Simulation summary

formula  symmetry  system  functional  remark  result
AlB2-type Ga₂Ba  -  r2SCAN-optimized geometry  PBEsol + Boltzmann transport with a constant relaxation time  the same calculation in r2SCAN missed its lab check on Hall coefficients for a constant mean free path; the mean Hall coefficient's sign depends on the scattering that is assumed; so anisotropic that a polycrystal's value can lie far from the mean  ordinary weak-field Hall coefficient at 295 K (negative if electron-like) (field along a) -9.72 ×10⁻¹⁰ m³/C; ordinary weak-field Hall coefficient at 295 K (negative if electron-like) (field along c) 43.1 ×10⁻¹⁰ m³/C; ordinary weak-field Hall coefficient at 295 K (negative if electron-like) (averaged over directions) 7.88 ×10⁻¹⁰ m³/C
non-crystalline In-Zn oxide of metal composition In:Zn = 1:1  -  Zn atom (bonded to 4 O; 2.53 Å from the defect) at interstitial H (charge -1; as a hydroxyl; nearest metals Zn at 2.5 Å, Zn at 2.6 Å, Zn at 2.7 Å, In at 2.8 Å and Zn at 3.0 Å)  LAK on r²SCAN geometries  such values missed their lab check; a learned potential made the glass; it may ionize in a larger cell; metals trap two of the electrons, and in HSE06 such forms are almost never as stable as charge +1; includes a lasting rearrangement of the glass  quadrupole coupling C_Q of ⁶⁷Zn 17.2 MHz
Ga₂O₃ in the amorphous phase  -  Ga atom (bonded to 4 O; 3.40 Å from the defect) at interstitial H (charge -1; as H on metal; nearest metals Ga at 1.5 Å, Ga at 2.3 Å, Ga at 3.0 Å, Ga at 3.4 Å and Ga at 3.5 Å)  DFT-r2SCAN  not checked against measurements; a learned potential made the glass; usually not the lowest form at this charge; includes a lasting rearrangement of the glass; without the cell's charged background, about 0.2 eV higher per unit of positive charge; with the core hole its sign may differ  initial-state Ga 1s binding-energy shift (relative to its element's mean in the defect-free film) -0.17 eV; initial-state Ga 1s binding-energy shift (relative to the same atom without the defect) -0.28 eV
otherwise H-terminated Si(001)-(2×1) with rebonded SB steps  -  reaction NH3(g) → NH2* + H* (dissociative adsorption) at two neighbouring rebonded atoms at a step's foot (bare Si and bare Si), surface cell area 4.73 nm²  transition-state theory on r²SCAN+rVV10  this method missed its lab check on barriers  log10 of the rate constant of crossing the barrier in s⁻¹ (from the adsorbed state, 400 °C) 11.1; log10 of the rate constant of crossing the barrier in s⁻¹ (from the adsorbed state, 600 °C) 11.4; log10 of the rate constant of crossing the barrier in s⁻¹ (from the adsorbed state, 800 °C) 11.7; log10 of the rate constant of crossing the barrier in s⁻¹ (from the adsorbed state, 1000 °C) 11.9
non-crystalline In-Zn oxide of metal composition In:Zn = 1:3  -  Zn atom (bonded to 4 O at 1.95 to 2.06 Å), defect-free, melt-quenched sample 2  r²SCAN with semicore states  such values missed their lab check; a learned potential made the glass  quadrupole coupling C_Q of ⁶⁷Zn 23.4 MHz
zircon-type HfSiO₄  -  point defect V_Hf, total magnetic moment 1 μB for q = -1 and 0 μB for q = -2  DD-r²SCAN  one charge is never the lowest (negative U)  transition level above valence band (-1/-2) 2.39 eV; transition level below conduction band (-1/-2) 6.19 eV
famatinite-type Cu₃SbSe₄  -  r2SCAN-optimized geometry  r²SCAN + SOC  -  product ρλ of resistivity and mean free path (constant mean free path, along a) 49.8 ×10⁻¹⁶ Ω m²; product ρλ of resistivity and mean free path (constant mean free path, along c) 75.9 ×10⁻¹⁶ Ω m²; product ρλ of resistivity and mean free path (constant mean free path, from the conductivity's mean over directions) 56.2 ×10⁻¹⁶ Ω m²
beta-Si3N4  P63/m  C on Si's site next to interstitial H, charge +1, C1 symmetry, local vibrational mode: the 5th highest of 5, mostly of atoms other than the defect's H and C, in a phonon gap  DFT-r2SCAN  -  share of the mode's kinetic energy (on an N 1.00 Å from the defect's H) 0.33; share of the mode's kinetic energy (on a nearby Si, the higher in share of 2 such) 0.19; share of the mode's kinetic energy (on a nearby Si, the lower in share of 2 such) 0.14; share of the mode's kinetic energy (on the defect's H) 0.09
aqueous reaction Si(NH₂)₃-NHSi(OH)₃ + F⁻ (Si–N cleavage, SiN_x cluster model)  -  explicit solvation by 3 further H2O, 1 mol dm⁻³ etchant, by an associative mechanism  ωB97M-V/SMD//B3LYP-D4  this method missed its lab check  Gibbs energy of the reactant complex relative to the separated reactants (25 °C) 21.1 kJ/mol; Gibbs energy of the first transition state relative to the separated reactants (Si-F forms, 25 °C) 50.0 kJ/mol; Gibbs energy of the first intermediate relative to the separated reactants (adduct, 25 °C) 41.5 kJ/mol; Gibbs energy of the second intermediate relative to the separated reactants (adduct, 25 °C) 7.2 kJ/mol; Gibbs energy of the third transition state relative to the separated reactants (H transfer, 25 °C) 47.9 kJ/mol; Gibbs energy of the third intermediate relative to the separated reactants (adduct, 25 °C) 34.8 kJ/mol
the gas-phase ion-pair formation e⁻ + ZnEt2(NH3) → ZnEt(NH3)⁺ + C2H5⁻ + e⁻  -  -  B2GP-PLYP-D3(BJ)//ωB97X-D3(BJ)  not checked against measurements  thermochemical threshold energy at 0 K 8.04 eV
W (110), bare  -  reaction nPrCOOH → C4H7O* + O* + H* (in which further bonds part too; nPrCOOH = butanoic acid), surface cell area 1.13 nm², p = 10 Pa  transition-state theory on r²SCAN+rVV10  this method missed its lab check on sticking probabilities; with estimated vibrations  log10 of the reaction probability per collision (250 °C) 0.0
C at the asymmetric 86° grain boundary (8 -9 1 5)/(4 -3 -1 -15) in hcp Ru  -  lowest arrangement found, 1.93 solute atoms per nm²  PBEsol + Landauer transport  the same calculation in r2SCAN missed its lab check on pure metals' clean boundaries  specific resistance added to the clean boundary's 0.011 fΩ m²; specific resistance 0.827 fΩ m²; mean electron reflection probability (incident from the (8 -9 1 5) grain) 54.5 %; mean electron reflection probability (incident from the (4 -3 -1 -15) grain) 60.4 %; Landauer conductance per area 0.6946 ×10¹⁵ S/m²
vacancy-compensated Ca-doped HfO₂ (monoclinic, P21/c) with 6.25% Ca on cation sites and 3.12% vacancies on O sites  -  0 GPa, Hf₃₀Ca₂O₆₂ quasirandom supercell, single configuration  DFT (LDA)  not checked against measurements  shortest edge of the pseudocubic cell 5.077 Å; middle edge of the pseudocubic cell 5.135 Å; longest edge of the pseudocubic cell 5.244 Å
gas-phase reaction S(NEt2)2 → SH(NEt2) + EtN=CHMe  -  -  transition-state theory on ωB97M(2)//PBE0-D3(BJ)  not checked against measurements  log10 of the high-pressure rate constant in s⁻¹ (200 °C) -11.1; log10 of the high-pressure rate constant in s⁻¹ (300 °C) -6.9; log10 of the high-pressure rate constant in s⁻¹ (400 °C) -3.8
a-InGaZnO₄ (low density, 5.53 g/cc)  -  In atom (neighbours O at 2.09, 2.17, 2.20 and 2.21 Å; nearest metal Zn at 2.85 Å; 1.83 Å from the defect) with the most spin in its sphere at an O vacancy holding one H (charge 0; as H on metal; the missing O was bonded to 3 In and 1 Zn; nearest metals In at 1.8 Å, Zn at 2.2 Å, In at 2.5 Å, In at 2.7 Å and In at 2.8 Å)  HSE06 on r²SCAN geometries  a learned potential made the glass; it may ionize in a larger cell; this form is never the stable one in HSE06  net s spin on the atom (in its PAW sphere) 0.099 electrons; net p spin on the atom (in its PAW sphere) 0.075 electrons; net d spin on the atom (in its PAW sphere) 0.016 electrons
asymmetric Σ9 [11̄0] tilt boundary in face-centred cubic copper with boundary plane (11 11 1̄) in one grain and (1̄1̄1) in the other  -  -  DFT-r2SCAN  not checked against measurements  work of separation 2.56 J/m²
hydrogen interstitial (H_i) in a-In-Ga-Zn-O with In:Ga:Zn = 1:3:6  -  154-atom model no. 1  DFT-HSE06  a learned potential made the glass; the activation energy is too high, to judge by measurements  long-range migration barrier from the deepest site (charge +1) 1.36 eV
gaseous MoCl4Br⁻  -  triplet, anion of: bromotetrachloromolybdenum  ωB97M-V//ωB97X-D3(BJ)  the singlet is spin-contaminated, so the true gap is probably about twice this  electronic energy of the singlet relative to the triplet 0.36 eV
oxygen vacancy (V_O) in amorphous indium gallium zinc oxide with In:Ga:Zn = 3:1:1  -  168-atom model no. 6  HISS  a learned potential made the glass; not checked against measurements  long-range migration barrier from the deepest site (charge +2) 1.95 eV
the reaction Co(NO)* → Co* + NO* on Si-terminated CoSi2(111) precovered with 2.7 Co per nm²  -  1.12 nm² cell  RPBE//rev-vdW-DF2  the program warned about an electronic state  activation barrier from the adsorbed reactant 1.64 eV; reverse activation barrier from the separately adsorbed products 1.73 eV; energy of the transition state less that on the clean surface, both relative to the gas 0.19 eV
O at an interstitial site in amorphous Ga-Zn oxide (Ga:Zn = 2:1 at. ratio)  -  site with a peroxide local minimum at q = 0, O–cation distances 1.85 Å (Ga) and 1.97 Å (Ga) at one end, 2.03 Å (Zn) and 2.13 Å (Ga) at the other, E_F = E_VBM + E_g, w.r.t. ½O₂  DFT-HSE06  a learned potential made the glass; not checked against measurements, and a related check on crystals missed; a single hole may be bound too weakly; one site in one model  formation energy (charge -1) 0.51 eV
m-HfO₂  -  nearest-neighbor V_O–In_Hf pair, charge -2, spin 1/2, on the O site with 3 Hf at a mean 2.08 Å, about C1 symmetry, nucleus: Hf with 7 O at 2.04 to 2.26 Å, 5.8 Å from the atom with the most spin  PBEsol on HSE06 geometries  hardly checked against measurements for such a metal; the orbital term is left out, and may be large; the isotropic part lacks core polarization  isotropic ¹⁷⁷Hf hyperfine coupling a 9.39 MHz; axial ¹⁷⁷Hf hyperfine coupling b (A∥ = a + 2b) -0.49 MHz
clean Ge(001)-2×1  -  reaction GeCl4(g) → GeCl3* + Cl* (dissociative adsorption; the two halves go to facing atoms of two dimer rows) at whichever two nearby dimer atoms give the lowest path (bare Ge and bare Ge), 2.56 nm² cell  rev-vdW-DF2//r²SCAN+rVV10  not checked against measurements  adsorption energy before reaction (negative if bound) -0.43 eV; reaction energy (from the separated reactants to the product) -1.94 eV; reaction energy (from the separated reactants to the product, at the best site found) -2.24 eV
gaseous W(NH2)2  -  name: diamidotungsten  ωB97X-D3(BJ)  a ground state's spin is unsure  zero-point energy 1.362 eV; lowest harmonic wavenumber 103 cm-1; highest harmonic wavenumber 3622 cm-1
gas-phase protolysis Pt(CH3)2(cod) + HI → Pt(CH3)(cod)I + CH4  -  cod: 1,5-cyclooctadiene  transition-state theory with Eckart tunneling on ωB97M-V//ωB97X-D3(BJ)  this method missed its lab check on rates  log10 of the reaction probability per collision (100 °C, high-pressure limit) -8.1; log10 of the reaction probability per collision (200 °C, high-pressure limit) -7.4; log10 of the reaction probability per collision (300 °C, high-pressure limit) -6.9; log10 of the reaction probability per collision (400 °C, high-pressure limit) -6.6
wurtzite AlN  -  point defect V_N, charge 0, spin 1/2, about Cs symmetry, nucleus: N with 4 Al at 1.88 to 1.90 Å, 3.59 Å from the atom with the most spin, mean of 2 alike  DD-PBE0 on HSE06 geometries  -  isotropic ¹⁴N hyperfine coupling a 9.11 MHz; axial ¹⁴N hyperfine coupling b (A∥ = a + 2b) 1.07 MHz; quadrupole coupling eQVzz/h of ¹⁴N 0.19 MHz; net spin on the atom (in its Voronoi cell) 0.024 electrons
vdW heterobilayer (top layer SnSe₂, bottom layer ZrSe₂, 0° twist, AbC AbC stacking)  -  stacking order: bottom → top, anions: uppercase, in-plane lattices: strained to match  rev-vdW-DF2  not checked against measurements; sensitive to the choice of valence shells  interlayer spacing between the facing atomic planes 2.968 Å
CdPt₂Ca₂  Immm, No. 71  crystal structure from r²SCAN, cell edges a, b, c in order of increasing length  HSE06 + Boltzmann transport with a constant mean free path  not checked against measurements  transverse orbital magnetoresistance Δρ/ρ (averaged over three axes, with field times mean free path at 100 T nm) 0.74 %; transverse orbital magnetoresistance Δρ/ρ (averaged over three axes, with field times mean free path at 1000 T nm) 25 %; longitudinal orbital magnetoresistance Δρ/ρ (averaged over three axes, with field times mean free path at 100 T nm) 0.27 %; longitudinal orbital magnetoresistance Δρ/ρ (averaged over three axes, with field times mean free path at 1000 T nm) 7.4 %
NbPtSi  Pnma  r2SCAN structure, axes b < a < c  r²SCAN + SOC + Boltzmann transport with a constant mean free path  the same calculation in r2SCAN missed its lab check  apparent carrier density from the size of the mean Hall coefficient at 295 K 1.98 ×10²² cm⁻³; Hall mobility at 295 K per nm of mean free path 1.41 cm²/(V s)
the gas-phase reaction Si(nBu)F3 → SiF3 + nBu  -  -  PBE0-D3(BJ)  -  bond dissociation enthalpy at 298 K 395.2 kJ/mol; reaction entropy at 298 K and 1 bar 193 J/(mol K)
β-ZrF₄(100) surface  -  reaction Zr* + 4 F* + SiBr4(g) → Zr vacancy + ZrF3Br(g) + SiFBr3(g) at a top Zr atom (originally bonded to 6 F), surface unit cell of 1.54 nm²  HSE06-D3(BJ)//r²SCAN+rVV10  r2SCAN+rVV10 missed its lab check on which materials etch  overall reaction energy per atom removed 2.82 eV
Si2ON2  Cmc21  B on N's site  DFT-r2SCAN  -  Bader charge of the B atom (defect charge -2) -2.98 e